Fe2Ir (C2/m), (100) surface, 12.5 Å film | PBEsol+DMFT | computed band gap Eg: 0.0 eV
BaLa4 (I4/mmm) | PBEsol | C33: 36.46 GPa | C44: 18.42 GPa | Hill-averaged Poisson ratio: 0.207 | polycrystalline longitudinal elastic wave velocity vl: 2.565 km s⁻¹ | transverse wave speed cT in a polycrystalline solid: 1.559 km s⁻¹ | Debye characteristic temperature from elastic data: 154.2 K
monoclinic Ca₂MnBr₆ (C2/m) | SCAN | magnetic moment per atom: 0.6 μB per atom
monoclinic Mg₁₃Co (C2/m), neutral Mg vacancy defect (site 1 of 5), 28-atom cell, Mg-rich | r2SCAN+rVV10 | ΔEf: 0.9 eV
rhombohedral Sc₆ReO₁₂ (R3̄), (112̄0) surface plane, 9.2 Å film | PBEsol | valence band maximum below the vacuum level: 2.6 eV
hexagonal TiIrGe (P6̄m2), neutral Ti vacancy defect, 36-atom cell | r2SCAN (remark: doubtful: the average over energy may be far from the value at the Fermi level itself, and can even change the other way) | near-Fermi-level density of states (DOS, window half-width ≈ 0.4 eV): 0.626 states/eV per atom
LuCo2Ge2 (I4/mmm) | r2SCAN+SOC | near-Fermi-level density of states (DOS, window half-width ≈ 0.4 eV): 0.549 states/eV per atom
tetragonal MgPd₂Zn (P4/mmm) | PET-OMAD-S (machine-learned potential) | frequency of the lowest Γ-point optical mode (negative values denote imaginary frequencies): 107.0 cm-1
rhombohedral LaCr₆S₈ (R3̄), Cl-on-S substitution (3-fold site), 1 in 16 | HSE06 | ΔE_sub: -0.6 eV
tetragonal MoRu₃Al₂ (P4/mmm), Zn-on-Al substitution, 1 in 8 | MACE-MPA-0 (machine-learned potential) | ΔE_sub: 1.6 eV
monoclinic Sn₄SeTe₃ (P2/c), N-on-Se substitution, 1 in 4 | PBEsol (remark: doubtful) | ΔE_sub: 2.4 eV
Mg2Rh2Si (P4/mbm), neutral Rh vacancy, 40-atom cell | PBEsol | near-Fermi-level density of states (DOS, window half-width ≈ 0.4 eV): 0.392 states/eV per atom
SnSeTe, Fe-on-Sn substitution in a sheet, 1 in 8 | rev-vdW-DF2 | work function Φ: 5.3 eV
orthorhombic YWB₄ (Pbam), (010) surface plane, 17.4 Å film | N12-SX | computed band gap Eg: 0.0 eV
rhombohedral WPd₄ (R3̄m), neutral interstitial C atom, 35-atom cell | N12 | near-Fermi-level density of states (DOS, window half-width ≈ 0.4 eV): 0.999 states/eV per atom
monoclinic YAu₃Ga₂ (C2/m) | HSE06 | near-Fermi-level density of states (DOS, window half-width ≈ 0.4 eV): 0.283 states/eV per atom